Calculated properties

the gas-phase reaction Al(Me-amd)(CH3)2 → Al(CH3)2 + Me-amd, Me-amd: N,N'-dimethylacetamidinate / a collision-limit estimate on CCSD(T)//PBE0-D3(BJ) with Lindemann falloff (remark: not checked against measurements; the program warned about an electronic state) / lg(k_upper / s⁻¹) at 300 °C, 100 Pa of N₂ -25.6